Simulation summary

With DFT (r2SCAN), we obtain for orthorhombic Y₃Rh₄Sn₄ intermetallic (Immm, no. 71) a shortest Rh–Sn distance of 2.58 Å, a shortest Y–Sn distance of 3.15 Å and a shortest Y–Rh distance of 3.21 Å. Calculations on monoclinic C₈H₆Br₂HgN₄ (P2₁/c, no. 14) with r²SCAN+rVV10 yield a rate of change of the band gap with pressure of -216 meV/GPa, a calculated bandgap volume deformation potential α_V of 2.93 eV, a calculated volume deformation potential of the minimum direct band gap of 2.92 eV and a bulk modulus of 13.5 GPa.